DFT results

AlIn3As4 [I-42m]; r²SCAN; average volume per atom 26.9 Å³/atom
SnAg2SeS2 [Cmc21]; HSE06+D3; average volume per atom 24.6 Å³/atom
Al3ErBaSiO3N4 [P63mc]; r2SCAN+rVV10; compression modulus 171 GPa
La2MoO6 [I41/acd]; r2SCAN+rVV10; magnetic moment per atom 0.00 μB per atom
AlMg2CuSe4 [I-4]; HSE06; ΔE_f -1.10 eV per atom
ZnCd3Te4 [I-42m]; NEVPT2; Co²⁺ ⁴T_1(F) absorption band energy 0.646 eV; Co²⁺ ⁴A_2 → ⁴T_1(P) transition energy 2.22 eV
La4SbTe3 [I4/mmm], (100) surface; RPBE (remark: on (100), next to La); DFT-RPBE H2 dissociation barrier starting from the gas-phase molecule 1.208 eV; DFT-RPBE transition state energy for dissociative chemisorption of H2 1.21 eV; RPBE energy of H2 fragments coadsorbed on neighboring sites 0.76 eV
V5GeSi2 [Fmmm], (113) surface; r²SCAN; surface energy per unit area 2.37 J/m^2